First-principles data

Task: estimate the SCAN+rVV10 result for Te$_3$SeO$_8$ [No. 6].
Answer: hole conductivity effective mass (directional harmonic mean) 1.465 mₑ

Task: estimate the r2SCAN+SOC result for Al$_7$P$_4$Sb$_3$ [No. 146].
Answer: hole conductivity effective mass (directional harmonic mean) 0.327 mₑ

Q: What does r²SCAN give for PbZn$_4$Te$_2$Se$_3$ [No. 8]?
A: The hole conductivity effective mass (directional harmonic mean) is 0.840 mₑ, the Hill-averaged shear modulus G$_H$ is 15.27 GPa, the E$_{VRH}$ is 41.17 GPa, the Poisson's ratio (Hill) is 0.348 and the polycrystalline longitudinal elastic wave velocity v$_l$ is 3.358 km/s.

Q: What does OFR2 give for Cu$_2$Al$_2$Se$_3$Te [No. 5]?
A: The hole conductivity effective mass (directional harmonic mean) is 0.347 mₑ.

Q: What does HSE06+D3(BJ) give for C$_2$ZnN$_2$S$_2$ [No. 14] (remark: doubtful)?
A: The hole conductivity effective mass (directional harmonic mean) is 2.567 mₑ.

Q: What does vdW-DF-cx give for SrCaNI [No. 164] (remark: doubtful)?
A: The hole conductivity effective mass (directional harmonic mean) is 4.103 mₑ.

Q: What does optB88-vdW give for CaBiS$_2$Br [No. 12]?
A: The hole conductivity effective mass (directional harmonic mean) is 2.102 mₑ.

Task: estimate the HSEsol result for CuHg$_2$GaS$_4$ [No. 121].
Answer: hole conductivity effective mass (directional harmonic mean) 0.272 mₑ

Q: What does GGA-PBEsol give for HgZn3Se3Te [Pmm2]?
A: The hole conductivity effective mass (directional harmonic mean) is 0.109 mₑ, the Hill-averaged shear modulus G$_H$ is 22.92 GPa, the E$_{VRH}$ is 60.67 GPa, the Poisson's ratio (Hill) is 0.323 and the polycrystalline longitudinal elastic wave velocity v$_l$ is 3.745 km/s.

Task: estimate the vdW-DF2 result for Cs$_3$SO$_4$Br [No. 215] (remark: doubtful).
Answer: hole conductivity effective mass (directional harmonic mean) 5.091 mₑ

Q: What does r²SCAN give for SrLi$_6$F$_8$ [No. 148] (remark: doubtful)?
A: The hole conductivity effective mass (directional harmonic mean) is 4.454 mₑ.

Task: estimate the r2SCAN+D3(BJ) result for Ba2AlBiO6 [Fm-3m] (remark: doubtful).
Answer: hole conductivity effective mass (directional harmonic mean) 1.000 mₑ

Q: What does mBEEF give for SnSi$_5$ [No. 156]?
A: The hole conductivity effective mass (directional harmonic mean) is 0.211 mₑ.

Task: estimate the optB88-vdW result for ordered Ga$_{0.8}$Al$_{0.2}$As [No. 160].
Answer: hole conductivity effective mass (directional harmonic mean) 0.095 mₑ

Q: What does PBEsol+U give for CdZn$_5$S$_3$Se$_3$ [No. 156]?
A: The hole conductivity effective mass (directional harmonic mean) is 0.368 mₑ.

Task: estimate the PBEsol+D3 result for Cd$_3$BeSeTe$_3$ [No. 25].
Answer: hole conductivity effective mass (directional harmonic mean) 0.187 mₑ

Q: What does HSE06+D3(BJ) give for Mg$_2$V$_2$I$_3$Br$_5$ [No. 8] (remark: not the ground state)?
A: The hole conductivity effective mass (directional harmonic mean) is 1.840 mₑ, the Hill-averaged shear modulus G$_H$ is 13.18 GPa, the E$_{VRH}$ is 33.39 GPa, the maximum zone-centre phonon frequency ω$_{max}$ of the modelled cell is 280.6 cm-1, the largest local spin magnetic moment μ$_{spin}$ is 2.708 μ_B and the ΔH$_{mix}$ relative to MgVI$_4$ (P2/m) and MgVBr$_4$ (P2/m) is 9.818 meV atom⁻¹.

Task: estimate the HSE result for BaPb$_2$SnTe$_4$ [No. 10] (remark: doubtful).
Answer: hole conductivity effective mass (directional harmonic mean) 0.129 mₑ

Q: What does r²SCAN give for Ba$_2$CaTe$_3$ [No. 164]?
A: The hole conductivity effective mass (directional harmonic mean) is 0.433 mₑ.

Task: estimate the GGA-PBEsol result for Al5NPAs3 [Cm].
Answer: hole conductivity effective mass (directional harmonic mean) 0.422 mₑ and maximum zone-centre phonon frequency ω$_{max}$ of the modelled cell 648.1 cm-1

Q: What does SOGGA give for Sr2Sn4TeS5 [C2]?
A: The hole conductivity effective mass (directional harmonic mean) is 0.201 mₑ.

Q: What does r2SCAN+rVV10 give for HfZrTi$_2$Ni$_4$Ge$_4$ [No. 6]?
A: The hole conductivity effective mass (directional harmonic mean) is 0.655 mₑ and the ΔH$_{mix}$ relative to HfTiNi$_2$Ge$_2$ (R3m) and ZrTiNi$_2$Ge$_2$ (R3m) is 0.233 meV atom⁻¹.

Task: estimate the GGA-PBEsol result for CaMgSe$_2$ [No. 160].
Answer: hole conductivity effective mass (directional harmonic mean) 0.369 mₑ, Hill-averaged shear modulus G$_H$ 32.38 GPa, E$_{VRH}$ 81.61 GPa, energy per atom referenced to the R-3m structure 70.52 meV atom⁻¹ and Poisson's ratio (Hill) 0.260

Q: What does r²SCAN give for Mg$_2$Cd$_2$Se$_3$S [No. 44]?
A: The hole conductivity effective mass (directional harmonic mean) is 0.442 mₑ, the maximum zone-centre phonon frequency ω$_{max}$ of the modelled cell is 241.5 cm-1 and the ΔH$_{mix}$ relative to MgCdS$_2$ (I41/amd) and MgCdSe$_2$ (I41/amd) is 8.918 meV atom⁻¹.